Calculated properties

1. neutral Al atom interacting with a neutral Co atom in vacuum, lowest state found, head-on (180° c.m. scattering), c.m. energies: scalar-relativistic Hartree-Fock (remark: not checked against measurements) distance of closest approach (at 3000 eV) 0.2929 Å
2. clean (110) surface of molybdenum, surface Mo atom (bonded to 10 Mo, and to Cl of the adsorbate; level with the adsorbate-free surface's top heavy atom; one of 5 alike) beside the adsorbed product of the step SiCl4 → SiCl3* + Cl*, adsorption density 0.89 nm⁻²: r2SCAN+rVV10 (remark: the product may have lower forms) shortest bond length Mo-Mo 2.64 Å, longest bond length Mo-Mo 3.14 Å, bond length Mo-Cl (to the adsorbate) 2.57 Å
3. tungsten (W) [#229], vacancy-trapped bromine, Br coordinated by 14 W: PBEsol on rescaled r2SCAN geometries (remark: not checked against measurements; the small cell strains the interstitial, raising its energy) binding energy of interstitial Br to the vacancy (positive if they attract, without zero-point energy) 10.06 eV, binding energy of interstitial Br to the vacancy (positive if they attract, with zero-point energy from r2SCAN) 10.11 eV
4. wurtzite Al$_{0.75}$Sc$_{0.25}$N doped with O (6.25% of anion sites), charge-compensated by cation vacancies (2.08% of cation sites), single-domain (0001) epitaxial film, +1% biaxial strain, alloy modeled by one Al$_{35}$Sc$_{12}$N$_{45}$O$_3$ SQS: GGA-PBEsol (remark: not checked against measurements) elastic constant C11 289 GPa, elastic constant C12 133 GPa, elastic constant C13 117 GPa, elastic constant C33 203 GPa, elastic constant C44 99 GPa
5. the reaction SiN* → N* + Si* on Si-terminated TaSi2(10-12): harmonic transition-state theory on optB88-vdW//rev-vdW-DF2 (remark: the same calculation in rev-vdW-DF2 missed its lab check on barriers; the surface itself rearranges) log10 of the backward rate constant in s⁻¹ (300 °C, per site at unit coverages) 6.2
6. hydrogenated amorphous carbon with 36 atomic percent hydrogen (simulated as C$_{96}$H$_{54}$), one H2 molecule, deepest energy well in a single cell, centered 2.41 Å from the closest atom of the undisturbed matrix, with a closest H–H contact of 2.23 Å: rev-vdW-DF2 on r2SCAN+rVV10 geometries (remark: not checked against measurements; the glass is a bond-switching model) solution energy (from the free gas, negative if bound) -0.10 eV
7. InGaZnO4 [P2/m], Pt on Ga's site, Ga and Zn ordered in rows, charge +2, spin 1/2, about C1 symmetry, nucleus: O with 1 Pt at 1.85 Å and 2 Zn at 2.10 to 2.13 Å, 1.85 Å from the atom with the most spin: r2SCAN on HSE06 geometries (remark: in a test radical the isotropic part was over 25% off the all-electron value) isotropic ¹⁷O hyperfine coupling a -27.3 MHz, axial ¹⁷O hyperfine coupling b (A∥ = a + 2b) -32.7 MHz
8. a-InGaZnO (In:Ga:Zn = 1:1:4) with one O atom replaced by F, at the oxygen site bound to gallium at 1.84 and 1.88 Å and to zinc at 2.02 and 2.25 Å prior to defect formation: r²SCAN (remark: a learned potential made the glass; not checked against measurements; one site in one model; includes a lasting rearrangement of the glass) reaction energy of filling the O vacancy (negative if favourable) (from ½F2, charge 0 when empty and +1 when filled, Fermi level at the conduction band minimum) -4.86 eV, reaction energy of filling the O vacancy (negative if favourable) (from ½F2, charge +2 when empty and +1 when filled, Fermi level at the conduction band minimum) -4.71 eV
9. the gas-phase dissociation NiCl2(AsH3)⁺ → NiCl(AsH3) + Cl⁺: ωB97M-V//ωB97X-D3(BJ) (remark: not checked against measurements; the double hybrid and the other functionals disagree) dissociation energy at 0 K 6.65 eV
10. polar orthorhombic (Pca21) ZrO$_2$ with La on 6.25% of the cation sites and F on 3.12% of the anion sites, stress-free, Zr$_{30}$La$_2$O$_{62}$F$_2$ SQS supercell, one configuration: HSE (remark: not checked against measurements) computed band gap (counting any defect levels) 5.56 eV
11. methylated amorphous SiO$_2$ with 2.8 Si-CH$_3$/nm² and 1.4 OH/nm² (model of SiOCH), tetrakis(dimethylamido)hafnium adsorbed on a full inhibitor layer of bis(dimethylamino)dimethylsilane (bound by SiMe2(NMe2)2 + H* → SiC4H12N* + C2H7N; 0.7 per nm²), slab cell with a surface area of 1.45 nm²: transition-state theory on ωB97M-V//r2SCAN+rVV10 (remark: not checked against measurements; one patch of a glass that a learned potential made; the slab may have a lower form; with estimated vibrations) Arrhenius activation energy of molecular desorption (250 °C) 0.81 eV, log10 of the rate constant of molecular desorption in s⁻¹ (150 °C) 9.4, log10 of the rate constant of molecular desorption in s⁻¹ (250 °C) 11.3, log10 of the rate constant of molecular desorption in s⁻¹ (350 °C) 12.5
12. clean Si(100)-p(2×2) with buckled dimers, one impact of a neutral 5 eV Cl atom, incident along the normal, on a line that passes 1.79 Å from Si at the top and 0.84 Å from Si 1.4 Å below the top, slab at 0 K, at the moment of the greatest force on the projectile: r2SCAN molecular dynamics (remark: one trajectory, not a mean) force on the projectile 13.0 eV/Å, distance from the projectile to the nearest Si atom 1.76 Å, depth of the projectile (below the host's highest atom, negative above it) -0.73 Å, kinetic energy of the projectile 4.02 eV
13. Ru on Al's site in a stack of amorphous Al2O3 between Ru(0001) electrodes, 2.0 Å from the terminating plane of the electrode at interface 1, local bonding 3 O + 2 Ru, density per area 10.5×10¹³ cm⁻²: GGA-PBEsol (remark: one site in one model; only its sign was checked against measurements) shift of the electron barrier (positive if the effective work function rises) 0.39 eV
14. polar o-Hf$_{0.5}$Zr$_{0.5}$O$_2$ with 3.12% of the cations replaced by Mg and 1.56% of the O sites left vacant as compensation, lattice-matched to the polar phase's (001) plane under -2% biaxial strain, own minimum-energy orientation, cation disorder from a single Zr$_{16}$Hf$_{15}$MgO$_{63}$ SQS: HSE06 on r2SCAN+rVV10 geometries (remark: not checked against measurements) energy relative to the polar Pca21 film -28.2 meV per formula unit
15. (O$_2$)_Se in free-standing monolayer InSe: r2SCAN+rVV10 (remark: such values missed their lab check) transition level above valence band (+2/+1) -0.93 eV, transition level below conduction band (+2/+1) 3.00 eV, transition level relative to the vacuum level (+2/+1) -7.20 eV, transition level above valence band (+1/0) -0.23 eV, transition level below conduction band (+1/0) 2.30 eV, transition level relative to the vacuum level (+1/0) -6.50 eV
16. bare Ru(0001), surface Ru atom (bonded to 9 Ru, and to C and W of the adsorbate; level with the adsorbate-free surface's top heavy atom) beside intact adsorbed W(CO)6, coverage 0.99 per nm²: r2SCAN ΔSCF on r2SCAN+rVV10 geometries (remark: its lab check passed, but had no case like this; at best metastable, as a reacted form is lower) core-level Ru 3d5/2 binding energy (from the Fermi level, calibrated to one measured line) 279.68 eV, core-level Ru 3d5/2 binding-energy shift (relative to the substrate's own line) -0.32 eV, initial-state part of the Ru 3d5/2 shift (relative to the substrate's own line) -0.40 eV, final-state (screening) part of the Ru 3d5/2 shift (relative to the substrate's own line) 0.08 eV